Calculated properties

ωB97M-V/SMD//B3LYP-D4 gives Si-O bond breaking by the HF/H3O⁺ pair in the water-solvated Si(CH3)3-OSiH3 cluster model of a low-dielectric-constant organosilicate (3 further explicit waters, etchant at 1 mol/L, its parts already together, direct path with no adduct) (remark: this method missed its lab check) a Gibbs energy barrier at 25 °C (largest rise from the reactants or any minimum reached first) of 79.5 kJ/mol and a log10 of the Eyring rate per bond in s⁻¹ (25 °C, 1 mol/L of preassociated etchant) of -1.1.
PBE0-D3(BJ)//ωB97X-D3(BJ) predicts that the removal of one fluorine atom from an isolated GeHF2 molecule to leave GeHF (remark: not checked against measurements) has a bond dissociation energy at 0 K of 3.82 eV.